S solute at the Σ9(221)[1-10] STGB in fcc Cu, one Cu atom replaced by solute per 0.77 nm² of GB, 3.4 Å from the boundary plane; r2SCAN (remark: this method missed its lab check); dopant or impurity segregation energy, bulk Cu substitutional site as zero (negative if trapped) 0.00 eV
Cl at the coincidence interface of Cu(111) with Ta-terminated WC-type TaN(0001), substituting for Cu 1.1 Å from the interface plane, one solute atom per 0.66 nm², matched at 4:3 surface cells, rotated by 30°, TaN strained by -0.6% and -0.6%; r2SCAN (remark: not checked against measurements; an idealized interface, with no sites tried inside the TaN); dopant or impurity segregation energy, bulk Cu substitutional site as zero (negative if trapped) -0.24 eV
S at the coincidence-site interface joining Cu(001) to TiN(001), solute occupying an Cu site 1.4 Å from the interface plane, one per 0.83 nm², surface cells matched 13:9, rotated by 33.7°, TiN strained 1.5% and 1.5%; r2SCAN (remark: not checked against measurements; an idealized interface, with no sites tried inside the TiN); dopant or impurity segregation energy, bulk Cu substitutional site as zero (negative if trapped) -1.49 eV
Cl at the coincidence interface of Cu(111) with bcc Ta(110), substituting on the most open Cu site, one solute atom per 0.78 nm², matched at 14:10 surface cells, rotated by 10.2°, Ta strained by 3.1% and -2.7%; r2SCAN (remark: not checked against measurements; an idealized interface, with no sites tried inside the Ta); dopant or impurity segregation energy, bulk Cu substitutional site as zero (negative if trapped) -1.01 eV
Mg at the coincidence interface of Cu(111) with β-Si3N4(0001), substituting on the most open Cu site, one solute atom per 0.50 nm², matched at 9:1 surface cells, rotated by 0°, Si3N4 strained by -0.3% and -0.3%; r2SCAN (remark: not checked against measurements; an idealized interface, with no sites tried inside the Si3N4); dopant or impurity segregation energy, bulk Cu substitutional site as zero (negative if trapped) -0.39 eV